Simulation summary

With DD-RSH-CAM, we obtain for BaCdAsF in #129 (+1.5% uniaxial strain along [001]) a calculated bandgap energy of 1.97 eV.

Calculations on C10H8N6 in P21/c with HSE06+D3 yield a calculated bandgap energy of 4.04 eV.